Computed values

At the r2SCAN level, a random alloy of NbN0.233S0.767 (P-6m2) shows a mean first-shell distance R for Nb–N pairs of 2.35 Å and a mean first-shell distance R for Nb–S pairs of 2.51 Å.